DFT results

* Pca2₁ HfO₂ with 12.5% Sc on cation sites, compensated by vacancies on 3.12% of O sites, clamped to the polar phase's (111) plane at -2% biaxial strain, in its own lowest orientation, one quasi-random Hf28Sc4O62 cell: r2SCAN+rVV10 volume per cation site 32.47 Å3, half the trace of the in-plane stress tensor (tensile positive) -6.6 GPa
* α-cristobalite SiO2(101) with 4.9 single silanols per nm², C atom (in C6H16NSi; bonded to 3 H and Si; one of 2 alike) of the adsorbed product of the step O-H* + SiMe3(NEt2) → O-SiMe2(NEt2)* + CH4, coverage 0.61 per nm²: PBEsol ΔSCF on r2SCAN+rVV10 geometries (remark: not checked against measurements; the product may have lower forms) core-level C 1s binding-energy shift (relative to C bonded to 3 H and Si in gaseous SiMe3(NEt2)) 0.33 eV
* tantalum nitride Ta₂N (P3̄1m), Rh diffusing by the vacancy mechanism, on Ta's site, paired with a vacancy of Ta: PBEsol on r2SCAN geometries (remark: the same calculation in r2SCAN missed its lab check) extrinsic diffusion activation energy (fixed vacancy concentration) 2.90 eV
* reaction Co(tmeda)Cl2* → Co(CH3N(CH2)CH2CH2N(CH3)CH3)Cl2* + H* on Co/Si-terminated CoSi(100) precovered with 2.6 N(CH3)2 per nm², 1.56 nm² cell, tmeda: tetramethylethylenediamine: optB88-vdW//rev-vdW-DF2 (remark: the same calculation in rev-vdW-DF2 missed its lab check on clean surfaces' barriers; the barrier may be far too high, as the path may not begin at the reactant's lowest pose; any barrier to entering the layer is left out) energy of the activated complex relative to the reactant in the gas phase -0.65 eV
* cubic GaP, Si–Zn complex (Si_Ga–Zn_Ga), in its lowest form at each charge: DD-r2SCAN (remark: not checked against measurements) P_min (q = 0), lowest principal value of the elastic dipole tensor Pij (P > 0 for expansion) -2.7 eV, intermediate eigenvalue of the elastic dipole tensor in charge state 0 (positive for lattice expansion) -2.5 eV, largest principal value of the elastic dipole tensor in charge state 0 (positive for lattice expansion) -2.5 eV
* bare α-Al2O3(1-102), C atom (bonded to H and 2 C; one of 5 alike) of intact adsorbed aniline, coverage 0.82 per nm²: PBEsol ΔSCF on r2SCAN+rVV10 geometries (remark: not checked against measurements) C 1s BE shift vs. C bound to H and 2 C in aniline vapor, averaged over 5 such atoms 0.29 eV
* a-GaZnO (Ga:Zn = 5:1), O atom (bonded to 4 Ga at 1.83 to 2.34 Å), defect-free, quenched sample 8: HSE06 on r2SCAN geometries (remark: such values missed their lab check; a learned potential made the glass) oxygen-17 quadrupolar coupling C_Q -3.82 MHz
* aminated (001) face of monoclinic-phase HfO₂ carrying 3.8 bridge-bonded NH₂ and 3.8 bridge-bonded OH per square nanometer, after adsorbing 7.6 molecules of HF per square nanometer, removal of one surface atom as HfF4(g), 1.05 nm² cell: r2SCAN+rVV10 (remark: not checked against measurements; a rebuilt layer, which a real surface needn't reach; an upper bound; the starting surface has a lower form) removal energy at the easiest site found, with any ligands taken from the surface 6.34 eV